HI(a) → H(a) + I(a) on the Ru(0001) surface predosed with fluorine to a coverage of 11.8 atoms/nm², periodic surface cell of 1.02 square nanometres; rev-vdW-DF2 (remark: this method missed its lab check on clean surfaces' barriers; any barrier to entering the layer is left out); energy of the activated complex relative to the reactant in the gas phase: 0.02 eV
the reaction Si2Cl6* → 2 SiCl3* on Si-terminated tetragonal MoSi2(112) precovered with 9.7 O per nm², 1.24 nm² cell; optB88-vdW//rev-vdW-DF2 (remark: the same calculation in rev-vdW-DF2 missed its lab check on clean surfaces' barriers; the surface itself rearranges; counts from the reactant's rearranged layer; the top may be too high, as its layer is in a higher form than the reactant's; the search may have missed a lower arrangement of the layer; may include a further rebuilding of the surface; a lower path may have been missed; only an estimate, as no saddle converged); energy of the activated complex relative to the reactant in the gas phase: 0.97 eV
surface reaction SiHCl3* → SiHCl2* + Cl* on silicon-terminated TaSi2(10-12) precovered with 7.9 CH3/nm², periodic surface cell of 1.53 square nanometres; RPBE//rev-vdW-DF2 (remark: the layer has a lower arrangement that the search missed; the barrier may be too high, as the path starts above the reactants' lowest state; the surface itself rearranges; the layer rearranges into a higher form than its reference, and a lower one may exist; the barrier may be too low, as DFT didn't follow the whole path); energy of the activated complex relative to the reactant in the gas phase: 2.48 eV
reaction Rh(EtCp)(cod)* → Rh(cod)* + (EtCp)* on Rh(111) precovered with 5.7 CO per nm², 1.57 nm² cell, cod: 1,5-cyclooctadiene; optB88-vdW//rev-vdW-DF2 (remark: the same calculation in rev-vdW-DF2 missed its lab check on clean surfaces' barriers; any barrier to entering the layer is left out; the saddle is mainly another motion than the bond's breaking); energy of the activated complex relative to the reactant in the gas phase: -2.43 eV
dissociation of adsorbed Al(C2H5)3 into adsorbed Al(C2H5)2 and C2H5 on the Al/Sc-terminated Al3Sc(111) surface bearing 2.5 acetylacetonate (acac) per nm², 2.03 nm² cell, acac: acetylacetonate; r²SCAN+rVV10//rev-vdW-DF2 (remark: the same calculation in rev-vdW-DF2 missed its lab check on clean surfaces' barriers; the layer rearranges into a higher form than its reference, and a lower one may exist; any barrier to entering the layer is left out); energy of the activated complex relative to the reactant in the gas phase: -0.63 eV
reaction AlH3(N(CH3)3)* → AlH3* + N(CH3)3* on Ir(111) precovered with 1.9 hfac per nm², 1.61 nm² cell, hfac: hexafluoroacetylacetonate; r²SCAN+rVV10//rev-vdW-DF2 (remark: the same calculation in rev-vdW-DF2 missed its lab check on clean surfaces' barriers; the barrier may be too high, as the path starts above the reactants' lowest state; only an estimate, as no saddle converged; further bonds break past the saddle); energy of the activated complex relative to the reactant in the gas phase: -3.20 eV
reaction TiF4* → TiF3* + F* on Al-terminated γ-TiAl(110) precovered with 6.6 C2H5 per nm², periodic surface cell of 1.37 square nanometres; optB88-vdW//rev-vdW-DF2 (remark: the same calculation in rev-vdW-DF2 missed its lab check on clean surfaces' barriers; the surface itself rearranges; the layer rearranges into a higher form than its reference, and a lower one may exist; may include a further rebuilding of the surface; any barrier to entering the layer is left out); energy of the activated complex relative to the reactant in the gas phase: -0.04 eV
the reaction Ni(acac)2* → Ni(acac)* + acac* on Ni/Si-terminated NiSi(111) precovered with 5.2 Cl per nm², 1.54 nm² cell, acac: acetylacetonate; optB88-vdW//rev-vdW-DF2 (remark: the same calculation in rev-vdW-DF2 missed its lab check on clean surfaces' barriers; the layer rearranges into a higher form than its reference, and a lower one may exist; the search may have missed a lower arrangement of the layer; a lower path may have been missed; any barrier to entering the layer is left out; the saddle is mainly another motion than the bond's breaking; DFT didn't follow the whole path); energy of the activated complex relative to the reactant in the gas phase: -1.11 eV
reaction HI* → H* + I* on Mo(110) precovered with 2.3 acac per nm², 1.75 nm² cell, acac: acetylacetonate; optB88-vdW//rev-vdW-DF2 (remark: the same calculation in rev-vdW-DF2 missed its lab check on clean surfaces' barriers; the layer has a lower arrangement that the search missed; any barrier to entering the layer is left out; the saddle is mainly another motion than the bond's breaking); energy of the activated complex relative to the reactant in the gas phase: 0.07 eV
reaction Ti(N(CH3)2)2Cl2* → Ti(CH3NCH2)(N(CH3)2)Cl2* + H* on Al-terminated Al3Ti(110) precovered with 2.9 N(CH3)2 per nm², periodic surface cell of 1.4 square nanometres; r²SCAN+rVV10//rev-vdW-DF2 (remark: the same calculation in rev-vdW-DF2 missed its lab check on clean surfaces' barriers; may include the slab's own magnetism; the program warned about an electronic state; the layer rearranges into a higher form than its reference, and a lower one may exist); energy of the activated complex relative to the reactant in the gas phase: 0.60 eV; ΔETS relative to the clean surface (gas-phase reference for both): 1.22 eV
the reaction Si3H8* → SiH3SiH2* + SiH3* on Si-terminated C54-TiSi2(111) precovered with 3.9 (Cp) per nm², 1.82 nm² cell; optB88-vdW//rev-vdW-DF2 (remark: the same calculation in rev-vdW-DF2 missed its lab check on clean surfaces' barriers; the layer has a lower arrangement that the search missed; the saddle has no imaginary mode on a rigid slab; the layer rearranges into a higher form than its reference, and a lower one may exist; DFT didn't follow the whole path); energy of the activated complex relative to the reactant in the gas phase: 1.80 eV
SiH2Cl2* → SiH2Cl* + Cl* elementary reaction on Si-terminated MnP-type RhSi ((011) facet, axes b < a < c) with an F precoverage of 10.1 per nm², periodic surface cell of 1.58 square nanometres; r²SCAN+rVV10//rev-vdW-DF2 (remark: the same calculation in rev-vdW-DF2 missed its lab check on clean surfaces' barriers; the layer has a lower arrangement that the search missed; the surface itself rearranges; counts from the reactant's rearranged layer; the top may be too high, as its layer is in a higher form than the reactant's; may include a further rebuilding of the surface; any barrier to entering the layer is left out; only an estimate, as no saddle converged); energy of the activated complex relative to the reactant in the gas phase: -0.24 eV
reaction Ru(acac)2(CO)2* → Ru(acac)2(CO)* + CO* on Al-terminated RuAl(100) precovered with 11.2 H per nm², 1.61 nm² cell, acac: acetylacetonate; rev-vdW-DF2 (remark: this method missed its lab check on clean surfaces' barriers; any barrier to entering the layer is left out); energy of the activated complex relative to the reactant in the gas phase: -4.14 eV
the reaction Cu(hfac)(cod)* → Cu(cod)* + hfac* on Al-terminated θ-CuAl2(001) precovered with 3.8 C2H5 per nm², 1.83 nm² cell, cod: 1,5-cyclooctadiene, hfac: hexafluoroacetylacetonate; RPBE//rev-vdW-DF2 (remark: the layer rearranges into a higher form than its reference, and a lower one may exist); energy of the activated complex relative to the reactant in the gas phase: 1.28 eV
AlCl* dissociation to Al* + Cl* on O-precovered (8.9 nm⁻²) Al/Rh-terminated RhAl(110), periodic surface cell of 1.01 square nanometres; rev-vdW-DF2 (remark: this method missed its lab check on clean surfaces' barriers; the saddle has no imaginary mode on a rigid slab; the surface itself rearranges; the layer rearranges into a higher form than its reference, and a lower one may exist; may include a further rebuilding of the surface; any barrier to entering the layer is left out); energy of the activated complex relative to the reactant in the gas phase: -3.06 eV
reaction AlCpI2* → AlI2* + (Cp)* on Al-terminated NiAl(100); optB88-vdW//rev-vdW-DF2 (remark: the same calculation in rev-vdW-DF2 missed its lab check); energy of the activated complex relative to the reactant in the gas phase: -3.50 eV